Crystal; Case; Method; Remark; Result
clean (010)-oriented NiSi surface (Pnma convention, b shorter than a and c); "surface Ni atom (bonded to 5 Si, and to Ni of the adsorbate; 0.1 Å below the adsorbate-free surface's top heavy atom) beside reacted Ni(CO)4 (split into C3NiO3 (on Ni and Si) and CO (on Ni)), adsorption density 0.89 nm⁻²"; r²SCAN ΔSCF on r²SCAN+rVV10 geometries; "its lab check passed, but had no case like this; the thin slab distorts; the surface is metastable, as it has a lower form; its calibration, in a metal, may not carry over; other products may be lower"; Ni 2p3/2 binding energy (referenced to the Fermi level, calibrated to one measured line) 853.01 eV
pristine NiAl(110); "surface Ni atom (bonded to 6 Al and 4 Ni, and to In of the adsorbate; 0.2 Å below the adsorbate-free surface's top heavy atom) beside intact adsorbed InCl3, adsorption density 1.08 nm⁻²"; r²SCAN ΔSCF on r²SCAN+rVV10 geometries; its lab check passed, but had no case like this; "Ni 2p3/2 binding energy (referenced to the Fermi level, calibrated to one measured line) 853.07 eV; Ni 2p3/2 relative binding energy (substrate line set to zero) 0.19 eV; initial-state component of the Ni 2p3/2 binding energy shift with respect to the substrate line 0.17 eV; Ni 2p3/2 core-level shift from the substrate line (final-state part only) 0.02 eV"